DFT results

Formula & Symmetry & System & Theory & Result \\
\hline
YZnSn2 & P4/nmm, No. 129 & +3.6% axial strain in the [100] direction & vdW-DF3-opt2 & average DOS within approximately ±0.2 eV of the Fermi level 0.418 states/eV per atom \\
V3Te2Se4 & Cm, No. 8 & -1% axial strain in the [010] direction & r2SCAN+D3(BJ) & average DOS within approximately ±0.2 eV of the Fermi level 0.494 states/eV per atom; strain energy Es 0.836 meV atom⁻¹; σ (uniaxial, tension positive) -0.966 GPa \\
ZrCu2Sb & P63/mmc, No. 194 & - & HSE12 & average DOS within approximately ±0.2 eV of the Fermi level 0.417 states/eV per atom \\
TiRuNi3Si3 & Amm2, No. 38 & - & PBEsol & average DOS within approximately ±0.2 eV of the Fermi level 0.532 states/eV per atom \\
RuPd3Ge2Si2 & P4mm, No. 99 & under biaxial strain of +0.75% in the (001) plane & PBEsol & average DOS within approximately ±0.2 eV of the Fermi level 0.250 states/eV per atom; spin polarization near the Fermi level 21.66 %; largest on-site spin moment 0.465 μB; strain energy Es 1.129 meV atom⁻¹; mean in-plane normal stress in the tension-positive convention 1.808 GPa \\
SnSi4CGe4 & I-4m2 & - & HSE06 & average DOS within approximately ±0.2 eV of the Fermi level 0.066 states/eV per atom \\
Co4ZnIn3 & P4/mmm & - & PBEsol & average DOS within approximately ±0.2 eV of the Fermi level 0.666 states/eV per atom; arithmetic mean of the Voigt and Reuss shear moduli 69.17 GPa; Hill Young's modulus EH 181.6 GPa; c11 214.1 GPa; c12 132.2 GPa; c13 136.7 GPa \\
Pt2SeS & P4/mmm, No. 123 & - & r2SCAN & average DOS within approximately ±0.2 eV of the Fermi level 0.473 states/eV per atom; mean Fermi velocity ⟨vF⟩ 11.12 10⁵ m/s \\